{"formula": "PdNi5 (100) surface", "sg": "C2/m", "case": "film thickness 18.6 Å", "xc": "DFT-PBE", "surface formation energy [J/m²]": 2.00}
{"formula": "CdAl2SnSb4 (010) surface", "sg": "Cm", "case": "film thickness 4.5 Å", "xc": "PET-MAD-S 1.6 (machine-learned potential)", "surface formation energy [J/m²]": 0.46}
{"formula": "WMo", "sg": "Imma", "case": "(001) surface, 4.5 Å film", "xc": "DFT-PBEsol", "remark": "doubtful: it includes the strain energy of another functional's geometry", "surface formation energy [J/m²]": 3.20}
{"formula": "β-molybdenum diboride (11-20) surface", "case": "film thickness 9.0 Å", "xc": "DFT (LDA)", "remark": "doubtful: it includes the strain energy of another functional's geometry", "surface formation energy [J/m²]": 3.60}